When CuAu-ordered GaAlN2 [P-4m2] (+2% biaxial strain in the (001) plane, other dimensions held) is calculated with GW (G0W0@PBE), the calculated smallest direct gap is 3.668 eV.
When Ga₆Al₂NAs₇ [P3m1] is calculated with DFT-PBE (remark: doubtful: it includes the strain energy of another functional's geometry), the energy of formation is -0.29 eV per atom.